α-cristobalite SiO$_{2}$ cut along the (101) plane and hydroxylated to 4.9 Q³ Si–OH groups per nm², etch step (*O)3Si(OH) + H3PO4(g) → (*O)2Si(OH)(OPO(OH)2) + *OH (H3PO4 breaking the Si-O back bond), periodic slab with a lateral area of 1.63 nm² by HSE06-D3(BJ)//r²SCAN+rVV10 (remark: r2SCAN+rVV10 missed its lab check on barriers) -> activation barrier relative to the adsorbed reactants 1.34 eV, barrier height relative to the separated reactants -0.01 eV, E$_{a}$ (reverse) 0.10 eV, effective barrier (largest energy rise from an earlier to a later state along the pathway) 1.34 eV
clean Si(001)-2×1, calculated in a cell of four dimers, reaction PH3(g) → PH2* + H* (dissociative adsorption) at the two atoms of one dimer (bare Si and bare Si), 1.18 nm² cell by RPBE//r²SCAN+rVV10 (remark: r2SCAN+rVV10 missed its lab check on barriers) -> activation barrier relative to the adsorbed state 0.66 eV, transition state energy with respect to the isolated reactants -0.04 eV, energy barrier of the reverse step 1.71 eV